crystal, case, functional, remark, thermochemical threshold energy at 0 K [eV]
the gas-phase ion-pair formation e⁻ + FeOBr → FeBr⁺ + O⁻ + e⁻, -, PBE0-D3(BJ)//ωB97X-D3(BJ), not checked against measurements, 10.93
gas-phase ion-pair formation e⁻ + In(allyl)Me → InMe⁺ + allyl⁻ + e⁻, -, ωB97M-V//ωB97X-D3(BJ), not checked against measurements, 7.44
gas-phase ion-pair dissociation e⁻ + CrBr3 → CrBr2⁺ + Br⁻ + e⁻, -, CCSD(T)//ωB97X-D3(BJ), not checked against measurements; some of this molecule's thresholds have a large triples correction, 8.38
IrH(CO)3⁻ + CO channel of dissociative attachment to IrH(CO)4 in the gas phase, -, B2GP-PLYP-D3(BJ)//ωB97X-D3(BJ), not checked against measurements, -0.12
the gas-phase dissociative ionization e⁻ + Rh(EtCp)(C2H4)2 → Rh(C2H4)2⁺ + EtCp + 2 e⁻, -, ωB97M-V//ωB97X-D3(BJ), not checked against measurements; a ground state's spin is unsure, 10.31
gas-phase ion-pair formation e⁻ + SiH3(nBu) → SiH3⁻ + nBu⁺ (rearranged) + e⁻, -, CCSD(T)//ωB97X-D3(BJ), not checked against measurements, 9.37
gas-phase dissociative electron attachment e⁻ + Ga(NMe2) → Ga + NMe2⁻, -, B2GP-PLYP-D3(BJ)//ωB97X-D3(BJ), not checked against measurements, 2.74
the gas-phase dissociative ionization e⁻ + AgI → Ag + I⁺ + 2 e⁻, -, B2GP-PLYP-D3(BJ)//ωB97X-D3(BJ), "not checked against measurements; includes a large, rough spin-orbit shift", 12.64
gas-phase dissociative electron attachment e⁻ + Rh(Me-amd)(CO)2 → Rh(CO)2⁻ + Me-amd, "Me-amd: N,N'-dimethylacetamidinato", B2GP-PLYP-D3(BJ)//ωB97X-D3(BJ), not checked against measurements, 1.61
gas-phase dissociative electron attachment e⁻ + AlCl3(NHMe2) → AlCl2(NHMe2) + Cl⁻, -, r2SCAN-D4//ωB97X-D3(BJ), not checked against measurements, 1.72
gas-phase dissociative ionization e⁻ + ZrCl3(OMe) → ZrCl3 + OCH3⁺ (rearranged) + 2 e⁻, -, B2GP-PLYP-D3(BJ)//ωB97X-D3(BJ), not checked against measurements, 12.29
"dissociative electron ionisation of an isolated IrO(OH) molecule into Ir(OH)⁺, atomic oxygen and 2 outgoing electrons", -, B2GP-PLYP-D3(BJ)//ωB97X-D3(BJ), not checked against measurements, 14.88
the gas-phase dissociative electron attachment e⁻ + AsCl2(SMe) → AsCl(SMe) + Cl⁻, -, PBE0-D3(BJ)//ωB97X-D3(BJ), not checked against measurements, -0.33
gas-phase dissociative electron attachment e⁻ + BH2Ph → BHPh⁻ + H, -, B2GP-PLYP-D3(BJ)//ωB97X-D3(BJ), not checked against measurements, 3.95
gas-phase dissociative electron attachment e⁻ + InH2(OEt) → InH(OEt)⁻ + H, -, B2GP-PLYP-D3(BJ)//ωB97X-D3(BJ), not checked against measurements, 1.02
gas-phase ion-pair formation e⁻ + AlMeI → AlMe⁺ + I⁻ + e⁻, -, CCSD(T)//ωB97X-D3(BJ), not checked against measurements, 6.97